Calculated properties

Compound; Symmetry; System; Theory; Result
BiIn4Te3; I4/mmm; -; r2SCAN+rVV10, from the optical spectrum; plasma frequency of the conduction electrons 6.05 eV
Tl2ZnSnS4; I-42m; (110)-oriented surface; r2SCAN+rVV10; γ_surf 0.3 J m-2
L12 Ni3Sn; -; -; r2SCAN, with independent particles; "film k at 193 nm 1.98; n (film, λ = 193 nm) 1.56"
CaH2P2O7; C2/c; (010) surface; r2SCAN+rVV10; γ_surf 0.7 J m-2
ordered Mg0.8Zn0.2Se; Cmc21; temperature: 900, bands: hse06, carriers: holes, doping: 19; AMSET without the carriers' screening of phonons (r2SCAN's bands fitted to HSE06's, with spin-orbit coupling); "μp at 900 K from AMSET 2 cm²/(V s); second-best-axis μp at 900 K computed with AMSET 2 cm²/(V s); fraction of hole scattering due to polar phonons in the pure crystal at 900 K 93 %; polar optical phonon scattering rate of holes in the pure crystal at 900 K 390.3 per ps; AMSET carrier mobility at a p-type doping level of 10¹⁹ cm⁻³ and T = 900 K 2 cm²/(V s); AMSET electrical conductivity at 900 K for a hole concentration of 10¹⁹ cm⁻³ 3 S/cm"
Cs2OsO5; Fmm2; (011)-oriented surface; DFT-r2SCAN; γ_surf 0.2 J m-2
Zr5BSb3; P63/mcm; -; DFT-r2SCAN; atomic volume 20 Å^3/atom
TiMoAs2; P21/m; -; DFT-r2SCAN; theoretical bandgap energy 0.0 eV
ordered MgTe0.25Se0.5S0.25; P63/mmc; -; r2SCAN+rVV10; "theoretical density 4.11 g/cm^3; energy relative to competing phases 51 meV atom⁻¹; E_coh per atom 3.65 eV atom⁻¹"
Tm2MgGe2; P4/mbm; -; DFT-r2SCAN; "theoretical density 7.90 g/cm^3; energy relative to competing phases -24 meV atom⁻¹; DOS at the Fermi level 0.24 per eV per atom"
Mo2As3; C2/m; -; DFT-r2SCAN; "theoretical density 7.93 g/cm^3; energy relative to competing phases -18 meV atom⁻¹; E_coh per atom 4.27 eV atom⁻¹; DOS at the Fermi level 0.36 per eV per atom"
orthorhombic MgSiN2; Pna21; (110)-oriented surface; r2SCAN+rVV10; γ_surf 2.3 J m-2
MnPdO4; P21/c; -; DFT-r2SCAN; "maximum on-site magnetic moment 2.42 μB; magnetization 0.00 T; lowest energy among non-FM spin configurations, referenced to FM -18 meV per magnetic atom"
Ca5Al9; R-3m; -; DFT-r2SCAN; "theoretical density 2.34 g/cm^3; energy relative to competing phases 11 meV atom⁻¹; E_coh per atom 3.39 eV atom⁻¹; DOS at the Fermi level 0.45 per eV per atom"
double perovskite Ba2MnWO6; Fm-3m; -; r2SCAN+U; "modulus of rigidity 68 GPa; Young's modulus 175 GPa"
AuAsS; Pca21; -; HSE06+D3; total magnetic moment per atom 0.0 μ_B/atom
TiGeSi; C2/c; -; DFT-r2SCAN; incompressibility 135 GPa
CuMnVO4; Cmcm; -; Boltzmann equation in r2SCAN+U; average phonon linewidth-to-frequency ratio at 300 K from the Boltzmann transport equation with r2SCAN+U 14.12 %
NdCu3S3; P-31m; -; DFT-HSE06; "theoretical density 5.49 g/cm^3; energy relative to competing phases 7 meV atom⁻¹"
cubic Laves phase TaBe2; -; -; DFT-r2SCAN; theoretical bandgap energy 0.0 eV
LiZn2F5; Cmcm; -; AMSET without the carriers' screening of phonons (r2SCAN's bands fitted to HSE06's, with spin-orbit coupling); "polar optical phonon (POP) fraction of intrinsic electron scattering at 900 K 99 %; ratio of the maximum n-type power factor along the best axis to the worst-axis power factor at the same carrier concentration (AMSET, 900 K) 1.3; n-type PF_max at 900 K (AMSET, best axis) 1.5 μW/(cm K²); electron conductivity σn at 900 K (10¹⁹ electrons/cm³, AMSET) 4 S/cm; AMSET-calculated mobility at 900 K for an electron concentration of 10¹⁹ cm⁻³ 2 cm²/(V s)"
ordered AlSb0.75P0.25; I-42m; -; r2SCAN+rVV10; incompressibility 64 GPa
ordered Sr0.75Ca0.25O; Pm-3m; -; r2SCAN+rVV10; "theoretical density 4.69 g/cm^3; energy relative to competing phases 38 meV atom⁻¹; E_coh per atom 5.49 eV atom⁻¹"
FeVMoO7; P-1; -; r2SCAN+U, with HSE06's ε∞; total (electronic + ionic) dielectric constant 11